DFT results

At the Meep, on r2SCAN+rVV10 with the gap of HSE06 level, tetragonal In2GeTe [No. 122] shows a WGP ER (λ = 365 nm) of 31.6 dB and a TM transmittance of the wire-grid polarizer at 365 nm of 64 %.
According to Meep, on r2SCAN+rVV10, BaNiO3-type TiBaSe3 has a WGP ER (λ = 365 nm) of 19.0 dB and a TM transmittance of the wire-grid polarizer at 365 nm of 69 %.
At the Meep, on r2SCAN+U with the gap of HSE06 level, YBiCr2O8 [F222] shows a WGP ER (λ = 365 nm) of 2.1 dB and a TM transmittance of the wire-grid polarizer at 365 nm of 91 %.
According to Meep, on r2SCAN, orthorhombic BiHf [No. 63] has a WGP ER (λ = 365 nm) of 37.9 dB and a TM transmittance of the wire-grid polarizer at 365 nm of 64 %.
According to Meep, on r2SCAN, MgGeSi [Cmcm] has a WGP ER (λ = 365 nm) of 31.4 dB and a TM transmittance of the wire-grid polarizer at 365 nm of 73 %.
At the Meep, on r2SCAN level, Pt4Cu3Ga [Pmmm] shows a WGP ER (λ = 365 nm) of 26.0 dB and a TM transmittance of the wire-grid polarizer at 365 nm of 67 %.
According to Meep, on r2SCAN with the gap of HSE06, trigonal Hg2SeS [No. 154] has a WGP ER (λ = 365 nm) of 13.8 dB and a TM transmittance of the wire-grid polarizer at 365 nm of 75 %.
At the Meep, on r2SCAN with the gap of HSE06 level, K2Ta3Cl9 [C2/m] shows a WGP ER (λ = 365 nm) of 10.2 dB and a TM transmittance of the wire-grid polarizer at 365 nm of 76 %.
At the Meep, on r2SCAN+U level, tetragonal Mo2VO6 [No. 136] shows a WGP ER (λ = 365 nm) of 5.9 dB and a TM transmittance of the wire-grid polarizer at 365 nm of 84 %.
At the Meep, on r2SCAN level, Gd5Bi3 [P63/mcm] (gap: HSE06, wavelength: 365, period: 100, width: 30, height: 150) shows a WGP ER (λ = 365 nm) of 28.5 dB and a TM transmittance of the wire-grid polarizer at 365 nm of 65 %.
At the Meep, on r2SCAN level, tetragonal Pt7MgGe2 [No. 139] shows a WGP ER (λ = 365 nm) of 25.9 dB and a TM transmittance of the wire-grid polarizer at 365 nm of 67 %.
According to Meep, on r2SCAN, NaHgIn [P-6m2] has a WGP ER (λ = 365 nm) of 23.7 dB and a TM transmittance of the wire-grid polarizer at 365 nm of 70 %.
At the Meep, on r2SCAN level, hexagonal InTi2C [No. 194] shows a WGP ER (λ = 365 nm) of 30.5 dB and a TM transmittance of the wire-grid polarizer at 365 nm of 65 %.
At the Meep, on r2SCAN level, monoclinic Sc3Se3S [No. 8] shows a WGP ER (λ = 365 nm) of 18.6 dB and a TM transmittance of the wire-grid polarizer at 365 nm of 70 %.
At the Meep, on r2SCAN+U with the gap of HSE06 level, orthorhombic V2SrO6 [No. 62] shows a WGP ER (λ = 365 nm) of 0.1 dB and a TM transmittance of the wire-grid polarizer at 365 nm of 96 %.
According to Meep, on r2SCAN, monoclinic CuV2 [No. 11] (gap: HSE06, wavelength: 365, period: 100, width: 30, height: 150) has a WGP ER (λ = 365 nm) of 36.7 dB and a TM transmittance of the wire-grid polarizer at 365 nm of 67 %.
According to Meep, on r2SCAN, trigonal GaCo3Fe2 [No. 164] has a WGP ER (λ = 365 nm) of 32.4 dB and a TM transmittance of the wire-grid polarizer at 365 nm of 68 %.
At the Meep, on r2SCAN level, CaAg3Ga2 [P6/mmm] shows a WGP ER (λ = 365 nm) of 13.4 dB and a TM transmittance of the wire-grid polarizer at 365 nm of 57 %.
At the an index that was given by hand level, 1T-TiTe2 (gap: HSE06, wavelength: 365, period: 100, width: 30, height: 150) (remark: with an index that was given by hand) shows a WGP ER (λ = 365 nm) of 40.1 dB, a TM transmittance of the wire-grid polarizer at 365 nm of 63 %, a 365 nm refractive index (RI) of the film of 3.29 and an optical constant k of the film at 365 nm of 2.80.
At the Meep, on r2SCAN with the gap of HSE06 level, monoclinic W2BaO6 [No. 12] shows a WGP ER (λ = 365 nm) of 3.9 dB and a TM transmittance of the wire-grid polarizer at 365 nm of 85 %.
At the Meep, on r2SCAN level, monoclinic Hf5N2 [No. 15] shows a WGP ER (λ = 365 nm) of 24.3 dB and a TM transmittance of the wire-grid polarizer at 365 nm of 65 %.
According to Meep, on r2SCAN, orthorhombic Sn6NiPr2 [No. 38] has a WGP ER (λ = 365 nm) of 32.9 dB and a TM transmittance of the wire-grid polarizer at 365 nm of 66 %.
According to Meep, on r2SCAN+rVV10, triclinic Fe13Ge2 [No. 2] has a WGP ER (λ = 365 nm) of 30.8 dB and a TM transmittance of the wire-grid polarizer at 365 nm of 66 %.
According to Meep, on r2SCAN, monoclinic Nb4CaO8 [No. 8] has a WGP ER (λ = 365 nm) of 12.3 dB and a TM transmittance of the wire-grid polarizer at 365 nm of 71 %.